First-principles data

formula  symmetry  functional  free-carrier plasma frequency ωp [eV]
TaInTl2S2  R3m  r2SCAN+rVV10, from the optical spectrum  5.57
Ni12SrB6  R-3m  r2SCAN, from the optical spectrum  3.24